r2SCAN shifted to the HSE06 gap predicts that NaHgSO4F in C2/c, monoclinic has a 589 nm refractive index along an indicatrix axis inclined at 7° to a of 1.64, a n_b(589 nm) of 1.70 and a n(589 nm) nearly ⊥ ab of 1.72. r2SCAN predicts that BiIn6Mg in C2/m, monoclinic has a real relative permittivity (n² − k²) at 633 nm of -25 and an imaginary part of the dielectric function at 633 nm of 25.